Calculated properties

When Na4MgGe2Se6 (C2) is calculated with PBEsol, the cell volume per atom is 24 Å³/atom.

We ran LDA on As_Se (4-fold site) in orthorhombic CuBiSe2 (#62) (on 1 of 16 sublattice sites) (remark: doubtful: it includes the strain energy of another functional's geometry) and found that its substitution energy E_sub is 0.9 eV.

When Ag_Fe (13-fold site) in epsilon-Fe5Al8 (on 1 of 10 sublattice sites) is calculated with LDA, the DOS near EF (about ±0.4 eV) is 0.594 states/eV per atom, the spin polarization around the Fermi energy is -45.10 %, the total spin magnetic moment of the cell is 11.67 μB and the largest on-site spin moment is 1.746 μB.

We ran optB88-vdW on hexagonal dihafnium selenide (#194) and found that its DOS near EF (about ±0.2 eV) is 0.395 states/eV per atom.

We ran optB88-vdW on hexagonal Lu3Au5 (#189) and found that its cell volume per atom is 21 Å³/atom.

When Si_Ge in orthorhombic Ta2Ge (#62) (on 1 of 8 sublattice sites) is calculated with SOGGA11, the DOS near EF (about ±0.4 eV) is 0.368 states/eV per atom.

We ran PET-OMAD-S (machine-learned potential) on Cl_Se in rhombohedral silver indium diselenide (#166) (on 1 of 26 sublattice sites) and found that its substitution energy E_sub is -0.8 eV.

When W_Mo (next to 6 Se) in monoclinic Mo3VSe6Te2 (#8) (on 1 of 6 sublattice sites) is calculated with r²SCAN+rVV10, the DOS near EF (about ±0.4 eV) is 0.441 states/eV per atom.

When the (11-20) surface of Y2PtTe (R3m) (6.2 Å film) is calculated with r²SCAN+SOC, the calculated VBM–CBM gap is 0.0 eV.

We ran LDA on cubic YAuAgIn(110) surface (#216) (4.9 Å thick film) (remark: doubtful: it includes the strain energy of another functional's geometry) and found that its specific surface energy is 1.4 J m⁻².

When tetragonal TiSiSb(100) surface (#129) (7.2 Å thick film) is calculated with r²SCAN+D3(BJ)-ATM, the specific surface energy is 1.7 J m⁻².

When orthorhombic V2MoB4 (#71) is calculated with PBEsol, the bulk modulus B is 307 GPa.

We ran MS1 on Co_Li in tetragonal LiCa2NTe (#123) (on 1 of 6 sublattice sites) (remark: doubtful: it includes the strain energy of another functional's geometry) and found that its substitution energy E_sub is 1.1 eV.

We ran MEAM (force field) on hexagonal MoPt5 (#189) and found that its polycrystalline shear modulus in the Voigt-Reuss-Hill approximation is 70.46 GPa, its Hill-averaged Young's modulus is 194.6 GPa, its C11 is 366.7 GPa, its C12 is 220.5 GPa, its C13 is 218.7 GPa and its C33 is 402.4 GPa.

When S substituting for As (site 2 of 3) in In8As3Sb5 (Cm) (1 in 9) is calculated with HSE06, the calculated E_LUMO − E_HOMO is 0.000 eV.

When hexagonal CaCdPH(11-20) surface (#186) (6.3 Å thick film) is calculated with r2SCAN, the electron affinity (EA) is 3.1 eV.